First-principles data

formula & symmetry & system & functional & remark & result \\
\hline
Rh2Pd3 & #166 & +0.8% [1-100] uniaxial strain & DFT-PBEsol & - & mean atomic volume 14.1 Å3/atom \\
TiZrTaSe6 & #156 & - & DFT (LDA) & - & density of states N(E) averaged over approximately EF ± 0.2 eV 0.422 states/eV per atom \\
Ba2Zn2PAsO & Cm & - & DFT-r2SCAN & - & formation enthalpy -1.41 eV/atom \\
La3Pd4Cu4 & #71 & - & SevenNet-0 (machine-learned potential) & without LO-TO splitting & highest-frequency Γ mode without LO–TO splitting 189 cm⁻¹ \\
ZrPtS4 & #2 & - & rVV10 & - & formation enthalpy -1.03 eV/atom \\
InGaAl2P4 & #16 & - & DFT-PBEsol & - & mean atomic volume 17.1 Å3/atom \\
KSnH & P21/m & - & DFT-r2SCAN & - & hole conductivity effective mass (directional harmonic mean) 0.494 m₀; G_VRH 10.39 GPa; VRH Young's modulus 25.78 GPa; Hill-averaged Poisson ratio 0.241; longitudinal sound velocity vl (polycrystalline) 3.080 km/s \\
LiSn2Cl5 & #1 & +3% equibiaxial strain in (001), other strain components zero & DFT-PBEsol & - & me* 0.90 m₀ \\